Simulation summary

Calculations on a (001)-oriented HfZr2N3 surface (#71) (4.8 Å film) with DFT (PBEsol) yield an E_surf of 2.91 J m⁻².
Calculations on a (10-10)-oriented Mg5Au surface (#155) (6.2 Å film) with PET-MAD-S 1.6 (machine-learned potential) yield an E_surf of 0.79 J m⁻².
Calculations on a (100)-oriented YCuCoP2 surface (#119) (3.9 Å film) with MACE-MPA-0 (machine-learned potential) yield an E_surf of 1.19 J m⁻².
With DFT (PBEsol), we obtain for the (100) surface of W2Co2CSe (Pmn21) (3.8 Å film) an E_surf of 1.45 J m⁻².
With MACE-MPA-0 (machine-learned potential), we obtain for the (010) surface of Zn2HfSnO6 (P21/c) (8.0 Å film) an E_surf of 1.04 J m⁻².
With DFT (PBE), we obtain for the (11-20) surface of Co2Pd (P-3m1) (5.3 Å film) an E_surf of 1.83 J m⁻².
Calculations on the (111) surface of delta-TiH2 (Fm-3m) (12.8 Å film) with MACE-MPA-0 (machine-learned potential) yield an E_surf of 1.42 J m⁻².
Calculations on a (11-20)-oriented IGZO surface (#160) (4.9 Å film) with SevenNet-0 (machine-learned potential) yield an E_surf of 1.03 J m⁻².